Calculated properties

double perovskite strontium aluminum tantalate, (311) slab, outermost layer a half-occupied layer of Ta, subsurface SrO₃, from the bulk band edges | r2SCAN | electron affinity 1.68 eV